crystal, space group, system, theory, remark, result
Rb2Zn3F8, C2/m, -, r2SCAN shifted to the HSE06 gap, -, energy at which direct absorption first reaches 1 per micrometre 7.57 eV; calculated absorption onset relative to the band gap 1.02 eV; energy at which direct absorption first reaches 10 per micrometre 8.47 eV; optical absorption coefficient for vertical transitions at a wavelength of 589 nm 0.00 per μm; η_max of an ideal 0.5 μm thick solar cell (direct transitions only) 0.0 %
Ca8AuSb5, I-4, -, r2SCAN+rVV10, -, "calculated direct gap Eg,dir with spin-orbit coupling included 0.79 eV"
Hf3N, P6322, -, r2SCAN meta-GGA, "metallic, and in good metals electrons carry most of the heat", electron thermal conductivity ke at 300 K (WF law) 10 W m⁻¹ K⁻¹; bulk-to-shear modulus ratio 1.91; speed of sound (longitudinal) 4.60 km/s; transverse acoustic velocity 2.55 km/s; average speed of sound 2.84 km/s; Debye temperature TD 326 K; minimal lattice thermal conductivity (k_min) 0.80 W m⁻¹ K⁻¹
Ba2Mg3Zn, R-3m, -, r2SCAN meta-GGA, -, density of states at the Fermi level 1.11 per eV per atom
Ag3FI2, Cmcm, -, r2SCAN+SOC, -, valence-band spin-splitting energy 0.00 meV; k-linear spin-splitting coefficient of the valence band 0.00 eV Å; spin splitting of the conduction band 0.00 meV; conduction-band spin-splitting coefficient α 0.00 eV Å
Ba2SrO3, P-3m1, -, r2SCAN meta-GGA, -, incompressibility 80 GPa
Heusler Fe2GeMn, -, -, r2SCAN meta-GGA, -, ωp 2.82 eV; rms electron group velocity at EF 2.50 ×10⁵ m/s; interconnect figure of merit ρλ 19.1 ×10⁻¹⁶ Ω m²
P2SiZr, Pm, -, r2SCAN meta-GGA, -, fraction of incident sunlight absorbed by an opaque specimen 51 %; visible light transmission (VLT) through a 10 nm film 23 %; width of the hyperbolic frequency range 0.00 eV; average imaginary part of the interband relative permittivity (800–2500 nm) 17
CaY2Zn6, P6/mmm, -, r2SCAN meta-GGA, -, mean Ca Bader volume 13.9 Å^3; mean Y Bader volume 16.7 Å^3; mean Zn Bader volume 22.5 Å^3
ytterbium(III) bromide, C2/m, -, r2SCAN+rVV10, -, mean Yb Bader volume 14.6 Å^3; mean Br Bader volume 38.5 Å^3
Ir3Si2, P-3m1, -, r2SCAN meta-GGA, -, ratio of absorption cross-section to particle volume for a small sphere suspended in water at wavelengths of 400 to 700 nm 14 μm²/μm³; ratio of absorption cross-section to particle volume for a small sphere suspended in water at wavelengths of 700 to 1350 nm 9.5 μm²/μm³
SrTe2, Pnma, -, r2SCAN+rVV10, -, "hole effective mass along the b axis 0.22 m₀; a-axis hole mass mh,a 0.95 m₀; hole effective mass along [001] 1.1 m₀"
B4Fe2Mo, Immm, -, r2SCAN meta-GGA, -, imaginary part of the interband dielectric function at 0.5 eV 62; imaginary part of the interband dielectric function at 0.75 eV 38; imaginary part of the interband dielectric function at 1 eV 35; imaginary part of the interband dielectric function at 1.25 eV 29; imaginary part of the interband dielectric function at 1.5 eV 25; imaginary part of the interband dielectric function at 2 eV 25
Ni2SnY, P63/mmc, 119Sn nuclear gamma resonance (NGR) spectrum, r2SCAN meta-GGA, -, Sn IS vs. CaSnO3 or SnO2 1.51 mm/s; Sn quadrupole splitting -1.37 mm/s; EFG Vzz (Sn) 16.5 ×10²¹ V/m²; Sn-site field-gradient asymmetry parameter 0.00
Ir2La2Sn, C2/c, -, r2SCAN meta-GGA, -, mean net atomic charge of La from Bader analysis 1.45 e; mean net atomic charge of Ir from Bader analysis -1.36 e; mean net atomic charge of Sn from Bader analysis -0.18 e
MgZr2In3, Cmmm, -, r2SCAN meta-GGA, -, calculated energy band gap 0.00 eV
germanium(IV) sulfide, I-42d, -, r2SCAN meta-GGA, -, EFG Vzz (Ge) 1.79 ×10²¹ V/m²; Ge-site field-gradient asymmetry parameter 0.00; Ge NQCC (absolute value) 8.49 MHz; frequency of the uppermost Ge NQR line 1.41 MHz; EFG Vzz (S) -18.1 ×10²¹ V/m²; S-site field-gradient asymmetry parameter 0.65
V3Rh7, C2/m, -, r2SCAN meta-GGA, -, L* value 88; CIELAB red-green coordinate a* 0.00; CIE b* -1; C* 1
Ca4O11Ti4, Pm, -, r2SCAN+U, -, C11 265 GPa; C12 94.9 GPa; C13 82.5 GPa; C22 233 GPa; C23 78.4 GPa; C33 280 GPa
ScRuSn, P4/nmm, -, r2SCAN meta-GGA, -, EFG Vzz (Sc) -0.52 ×10²¹ V/m²; Sc-site field-gradient asymmetry parameter 0.00; Sc NQCC (absolute value) 2.76 MHz; frequency of the uppermost Sc NQR line 0.591 MHz; EFG Vzz (Ru) 3.78 ×10²¹ V/m²; Ru-site field-gradient asymmetry parameter 0.00
KS5Ta, P21/c, -, r2SCAN meta-GGA, -, shear modulus 9.8 GPa; modulus of elasticity 25.4 GPa; Poisson ratio 0.29; crystal density 3.77 g/cm³; K 17.4 GPa; universal anisotropic index 3.1
C38H30N2O2, P-1, -, r2SCAN+rVV10, -, density of states effective mass for electrons 8.0 m₀; effective DOS Nc (T = 300 K) 5.7e+20 cm⁻³; energy separation to the next conduction band 1.93 eV; effective hole mass 9.0 m₀; hole DOS effective mass 8.0 m₀; effective density of states in the valence band at 300 K 5.6e+20 cm⁻³
Y3Ru2Al9, Immm, -, r2SCAN meta-GGA, -, imaginary part of the interband dielectric function at 0.5 eV 53; imaginary part of the interband dielectric function at 0.75 eV 34; imaginary part of the interband dielectric function at 1 eV 37; imaginary part of the interband dielectric function at 1.25 eV 29; imaginary part of the interband dielectric function at 1.5 eV 28; imaginary part of the interband dielectric function at 2 eV 21
Ag3PdSr2Zn4, P-4m2, -, r2SCAN meta-GGA, -, real part ε1 of the complex permittivity for 633 nm light -16; absorptive part ε2 of the complex permittivity for 633 nm light 9.5
Li2PbUO6, R3, -, r2SCAN+SOC, -, valence-band spin-splitting energy 30 meV; k-linear spin-splitting coefficient of the valence band 0.22 eV Å; spin splitting of the conduction band 6 meV; conduction-band spin-splitting coefficient α 0.09 eV Å
Na3Mn2PuO6, C2/m, -, r2SCAN+U, -, NN Pu–O separation 2.15 angstrom; NN Mn–O separation 2.23 angstrom; NN Na–O separation 2.40 angstrom
Cl7Hg2Tl3, I4/mmm, -, HSE06 hybrid DFT, -, calculated energy band gap 1.61 eV
BiInSn, I4mm, -, r2SCAN+rVV10, -, DOS at the Fermi level (SOC included) 0.53 per eV per atom
Co7NiP4, Pm, -, r2SCAN meta-GGA, -, mean Co Bader volume 9.7 Å^3; mean Ni Bader volume 9.9 Å^3; mean P Bader volume 12.5 Å^3
C12H8Cl2CoN4S2, P-1, -, HSE06 hybrid DFT, -, calculated energy band gap 2.80 eV
Mg4Ir2SnGe, P-6m2, -, r2SCAN meta-GGA, -, density of states at the Fermi level 0.33 per eV per atom
Cu3Pd4Zr2, C2/m, -, r2SCAN meta-GGA, -, incompressibility 166 GPa